Computed values

TlPd2Se3 (P-3m1) was studied in PBE, where its net spin moment equals 0.00 μB per atom.
Within r2SCAN, CaGeSiO5 (C2/c) is found to have a formation enthalpy of -2.74 eV atom⁻¹.
Within r2SCAN, ScTiSiP (Pmmn) is found to have a B$_0$ of 120 GPa.
Within PBE, Ba2HfO4 (I4/mmm) is found to have a volumetric mass density of 7.21 g cm⁻³, an energy above the convex hull of competing phases of -10 meV per atom and an E$_{coh}$ of 6.36 eV atom⁻¹.
Within r2SCAN+U+rVV10, NaFe$_2$O$_4$ (P$\bar{1}$) is found to have a net spin moment of 0.00 μB per atom.
Within r2SCAN+rVV10, NbOCl$_3$ (P$\bar{4}$2$_1$m) (treated as non-magnetic) is found to have a modulus of elasticity in shear of 11.8 GPa and a Young's modulus of 28.9 GPa.
Within PBE, AgMnTeO$_6$ (C2) is found to have a maximum local magnetic moment of 2.19 μ_B, a saturation magnetization of 0.22 T, an abs(P(E$_F$)) of 14 % and an energy of the lowest non-ferromagnetic order relative to the ferromagnetic state of 11 meV per magnetic atom.
Within r2SCAN+rVV10, RbV$_2$OTe$_2$ (P4/mmm) is found to have a B$_0$ of 50 GPa.
Within HSE06, RbFeBrCl2 (Ibam) is found to have a computed band-gap energy of 3.40 eV.
When LaO(OH) (monoclinic, P21/m) is measured, the density is 5360 kg/m³. LaO(OH) (P6$_3$mc) was studied in r2SCAN+D4, where its volumetric mass density equals 5.76 g cm⁻³ and its energy above the convex hull of competing phases equals 126 meV per atom.
Within r2SCAN, NaH$_2$BS$_3$O$_{12}$ (C2) is found to have a clamped-ion permittivity ε$_∞$ computed with the r2SCAN functional of 2.00.
Within r2SCAN, Pb2TiTcO6 (R-3) is found to have a volumetric mass density of 8.78 g cm⁻³, an energy above the convex hull of competing phases of 11 meV per atom and an E$_{coh}$ of 5.37 eV atom⁻¹.